Within r2SCAN + transition-state theory with a kT/h prefactor, O vacancy in the vicinity of the a-SiO₂/a-HfO₂ interface (model no. 2) (1.2 Å into the amorphous SiO2 from interface 1, total charge 0, reaction: Si-Si + HF → Si-F + H-Si) (remark: one path at one site in one model; an end point may not be fully relaxed; may include a change elsewhere in the stack; the products have a lower arrangement; not checked against measurements) is found to have a log10 k_r (s⁻¹, ZPE-corrected, T = 125 °C) of -10.9 and a log10 k_r (s⁻¹, ZPE-corrected, T = 400 °C) of -1.0.

a Si dangling bond bonded to two O atoms and one Si atom near the interface between SiO₂ and Si(110) (1.4 Å into the amorphous SiO2 from interface 1, total charge 0, reaction: Si-H + HCl → Si-Cl + H2) was studied in r2SCAN+rVV10 + transition-state theory with a kT/h prefactor (remark: one path at one site in one model; the products have a lower arrangement; not checked against measurements), where its log10 k_r (s⁻¹, ZPE-corrected, T = 125 °C) equals -7.4 and its log10 k_r (s⁻¹, ZPE-corrected, T = 400 °C) equals 1.1.

an O vacancy near the interface of SiO₂ on the polar faces of Al₀.₂₅Ga₀.₇₅N (5.9 Å into the amorphous SiO2 from interface 1, the metal face, (0001), of Al0.25Ga0.75N against SiO2, total charge 0, reaction: among the atoms of Si-Si + H2, a step that breaks H-H and forms Si-H and Si-H) was studied in r2SCAN+rVV10 + transition-state theory with a kT/h prefactor (remark: one path at one site in one model; a more direct path may be much lower; may include a change elsewhere in the stack; not checked against measurements), where its log10 k_r (s⁻¹, ZPE-corrected, T = 125 °C) equals -41.2 and its log10 k_r (s⁻¹, ZPE-corrected, T = 400 °C) equals -18.9.

Within HISS + transition-state theory with a kT/h prefactor, O vacancy near the amorphous Al₂O₃/amorphous SiO₂ interface (5.2 Å into the amorphous Al2O3 from interface 1, total charge +2, reaction: H in the O vacancy + H on a nearby anion → the vacancy + H2) (remark: one path at one site in one model; the vacancy has moved by the end; an end point may not be fully relaxed; may include a change elsewhere in the stack; not checked against measurements) is found to have a log10 k_r (s⁻¹, ZPE-corrected, T = 125 °C) of -4.9 and a log10 k_r (s⁻¹, ZPE-corrected, T = 400 °C) of 2.6.

Within HSE06 + transition-state theory with a kT/h prefactor, an O vacancy near the interface of Al2O3 on 4H-SiC(0001) (3.4 Å into the amorphous Al2O3 from interface 1, the Si face, (0001), of 4H-SiC against Al2O3, total charge +1, reaction: H in the O vacancy → the vacancy + H on a nearby anion) (remark: one path at one site in one model; may include a change elsewhere in the stack; more than one step, with one saddle converged; the products have a lower arrangement; not checked against measurements) is found to have a log10 k_r (s⁻¹, ZPE-corrected, T = 125 °C) of -2.1 and a log10 k_r (s⁻¹, ZPE-corrected, T = 400 °C) of 4.3.

a host N atom near the interface of Si₃N₄ on Si(001) (0.1 Å into the Si from interface 1, total charge +1, reaction: H in a bond of the channel → H on the interface's N) was studied in HISS + transition-state theory with a kT/h prefactor (remark: one path at one site in one model; the products have a lower arrangement; not checked against measurements), where its log10 k_r (s⁻¹, ZPE-corrected, T = 125 °C) equals -2.9 and its log10 k_r (s⁻¹, ZPE-corrected, T = 400 °C) equals 3.8.

Within HSE06 + transition-state theory with a kT/h prefactor, a Ge dangling bond (backed by two Ge and one O) near the interface of GeO2 on Ge(001) (0.9 Å into the Ge from interface 1, total charge 0, reaction: Ge-H + NH3 → Ge-NH2 + H2) (remark: one path at one site in one model; the bonds that change differ from those named; an end point may not be fully relaxed; may include a change elsewhere in the stack; more than one step, with one saddle converged; not checked against measurements) is found to have a log10 k_r (s⁻¹, ZPE-corrected, T = 125 °C) of -11.1 and a log10 k_r (s⁻¹, ZPE-corrected, T = 400 °C) of -1.0.

Within HISS + transition-state theory with a kT/h prefactor, a Si dangling bond (backed by three Si) near the interface of HfO2 on Si(001) (0.7 Å into the Si from interface 2, the lower (001) face of Si against HfO2, total charge 0, reaction: Si-H → bare Si + H on a nearby anion) (remark: one path at one site in one model; the atom ends bonded to another, not bare; the same calculation in HSE06 missed its lab check) is found to have a log10 k_r (s⁻¹, ZPE-corrected, T = 125 °C) of 1.1 and a log10 k_r (s⁻¹, ZPE-corrected, T = 400 °C) of 6.2.